Simulation summary

a-In2O3, O atom (bonded to 3 In; to 4 In without the defect; 3.60 Å from the defect) at an O vacancy with one H 2.8 Å away (charge -1; as H on metal; the missing O was bonded to 4 In; the metals nearest to the vacant site are In at 1.8 Å, In at 2.1 Å, In at 2.1 Å, In at 2.6 Å and In at 3.7 Å) by LAK on r2SCAN geometries (remark: such values missed their lab check; a learned potential made the glass; it may ionize in a larger cell; metals trap two of the electrons, and in HSE06 such forms are almost never as stable as charge +1) => quadrupole coupling C_Q of ¹⁷O 4.80 MHz
extra Co atom in densified amorphous SiO2, charge: +1, configurational average over supercells by r2SCAN (remark: not checked against measurements; the glass is a bond-switching model) => barrier to migrate 10 Å from its lowest site 0.70 eV
c-BN, iron interstitial defect, defect charge -1, spin moment 1 μB, 1×10²⁰ defects per cm³, phonon-electron scattering not included by r2SCAN + T-matrix and Boltzmann transport (remark: this method missed its lab check on dopants that give free carriers; the defect's scattering is probably a little low; leaves out scattering by the defect's spin or reorientation; may not be converged in the phonon mesh) => reduction of the lattice thermal conductivity at 300 K 72 %, added thermal resistivity at 300 K 3.2 m K/kW
amorphous In-Ga mixed oxide with a molar In-to-Ga ratio of 1:2, In atom (bonded to 6 O; to 5 O without the defect; 3.41 Å from the defect) at an O vacancy (charge 0; the missing O was bonded to 3 Ga; nearest metals Ga at 1.5 Å, Ga at 1.6 Å, Ga at 2.6 Å, In at 3.1 Å and Ga at 3.4 Å) by LAK on r2SCAN geometries (remark: such values missed their lab check, which had only other elements; a learned potential made the glass) => quadrupole coupling C_Q of ¹¹⁵In -166 MHz
amorphous In-Zn mixed oxide with a molar In-to-Zn ratio of 1:5, In atom (bonded to 6 O; 3.59 Å from the defect) at an O vacancy (charge +2; the missing O was bonded to 4 Zn; nearest metals Zn at 2.2 Å, Zn at 2.2 Å, Zn at 2.3 Å, Zn at 2.6 Å and In at 2.9 Å) by r2SCAN (remark: such values missed their lab check, which had only other elements; a learned potential made the glass) => quadrupole coupling C_Q of ¹¹⁵In -113 MHz, field-gradient asymmetry η 0.39
clean GaAs(001)-c(4×4)α, reaction GaCl3(g) → GaCl2* + Cl* (dissociative adsorption; GaCl2 goes to the As atom and Cl to the Ga atom) at the two atoms of one dimer (bare Ga and bare As), the dimer is the middle one of its block, 1.28 nm² cell by r2SCAN+rVV10 => length of the new Ga-As bond in the product 2.69 Å, length of the new Cl-Ga bond in the product 2.17 Å
Si_C near the interface of 4H-SiC(11-20) capped with nitrided SiO2, 4H-SiC region, 3.8 Å from interface no. 2, 4 Si in the site's first coordination shell by HSE06 (remark: one site in one model) => net spin moment (charge state 0) 0.00 μB, length of the Si atom's shortest bond, to Si (charge state 0) 2.144 Å, intrinsic atomic orbital (IAO) charge of the Si atom (charge state 0) -0.27 e
surface reaction AlH(CH3)* → AlH* + CH3* on θ-phase CuAl2(101) (Al/Cu termination) by rev-vdW-DF2 (remark: this method missed its lab check) => activation barrier from the adsorbed reactant 0.77 eV